added oxygen atom in amorphous Ta<sub>39</sub>Al<sub>14</sub>N<sub>47</sub>, one cell, highest-energy saddle of the lowest-barrier percolating path, nearby atoms: Al 1.90 Å, Al 1.94 Å, Ta 1.99 Å, ZPE omitted by PBEsol on rescaled r²SCAN geometries (remark: not checked against measurements; the glass itself settled at a site, which makes this unsure; a most stable site has a host atom moved to another place, and a lower one may have been missed; an unconverged hop may be higher; for H in metallic glasses such barriers are mostly above the measured ones; a learned potential made the glass) → diffusion energy barrier 2.32 eV
added boron atom in amorphous WSi<sub>2</sub>, mean of the supercells, without zero-point correction by RPBE on rescaled r²SCAN geometries (remark: not checked against measurements; a site's energy may be too low, if the glass itself settled; the glass itself settled at a site, which makes this unsure; a most stable site has a host atom moved to another place, and a lower one may have been missed; for H in metallic glasses such barriers are mostly above the measured ones; a learned potential made the glass) → diffusion energy barrier 1.81 eV
added sulfur atom in amorphous W<sub>2</sub>N, in one cell, at the highest saddle of the easiest endless path, with nearby atoms W 2.28, W 2.28, W 2.32, W 2.36, N 2.40, N 2.58, W 2.86 Å away, without zero-point energy by PBEsol on rescaled r²SCAN geometries (remark: not checked against measurements; a most stable site has a host atom moved to another place, and a lower one may have been missed; an unconverged hop may be higher; for H in metallic glasses such barriers are mostly above the measured ones; a learned potential made the glass) → diffusion energy barrier 3.19 eV
added oxygen atom in amorphous W<sub>2</sub>C, single cell, highest saddle point on the lowest-barrier percolation path, W neighbors at 1.91, 1.93 and 1.96 Å, no ZPE correction by PBEsol on rescaled r²SCAN geometries (remark: not checked against measurements; a most stable site has a host atom moved to another place, and a lower one may have been missed; for H in metallic glasses such barriers are mostly above the measured ones; a learned potential made the glass) → diffusion energy barrier 3.62 eV